Computed values

With B3LYP-D4/C-PCM with 12 explicit outer waters, we obtain for aqueous [Pb(NO3)2(H2O)2] (square pyramidal, singlet, ligand bound by 3 O; ligand, in any protonation state: nitrate) a mean bond length from Pb to the ligand's O of 2.734 Å, a mean bond length from Pb to water of 2.511 Å, a number of hydrogen bonds donated to the outer waters of 4 and a number of hydrogen bonds accepted from the outer waters of 6.